Simulation summary

| crystal | space group | theory | density of states N(E) averaged over approximately EF ± 0.4 eV [states/eV per atom] |
|---|---|---|---|
| hexagonal BiCu6Zn | P-6m2, no. 187 | AM05 | 0.298 |